DFT results

The (100) surface of Mn2NbAl (Fm-3m) (ending in 2 Mn over NbAl and, on the other side, ending in NbAl over 2 Mn) was studied in DFT (r2SCAN), where its mean surface excess energy per unit area equals 1.96 J m⁻² and its isotropic part of the mean tensile surface stress equals 2.7 N/m.